{"formula": "InBaNaSe3", "sg": "Cmcm, orthorhombic", "xc": "r2SCAN+rVV10", "electron effective mass along a [m_0]": 0.19, "me* along c [m_0]": 0.38, "conduction-band effective mass along b [m_0]": 0.56}